First-principles data

DFT-r2SCAN run on CoNiZnSi [F-43m] (remark: doubtful) finished: net spin moment = 0.3 Bohr magnetons per atom
DFT-PBEsol run on NiSnF6 [R-3], -2% uniaxial strain along [0001] finished: net spin moment = 0.2 Bohr magnetons per atom
DFT-PBEsol run on ErZrTi2P2 [I4mm] finished: net spin moment = 0.5 Bohr magnetons per atom
DFT (LDA) run on tetragonal Cs2SrMnI4Br2 [#139] finished: net spin moment = 0.5 Bohr magnetons per atom